DFT results

Formula; Symmetry; Theory; Result
AcPuS4Tl2; No. 10; r2SCAN+rVV10; "hole band mass in a direction inclined at 9° to [100] 5.4 m_0; b-axis hole effective mass 6.7 m_0; m* of holes at 9° from the normal to (001) 18 m_0"
BeS2Zn; No. 122; r2SCAN; "hole eff. mass (ab plane) 0.79 m_0; hole effective mass along the c axis 0.79 m_0"
C19H16ClNO3; No. 4; r2SCAN+rVV10; "b-axis hole effective mass 14 m_0; hole effective mass along a direction 13° from [101] 42 m_0"
Cl8InKMn2; No. 12; r2SCAN+U+rVV10; "m* of holes at 18° from the normal to (001) 4.7 m_0; b-axis hole effective mass 9.1 m_0; hole band mass in a direction inclined at 18° to [100] 19 m_0"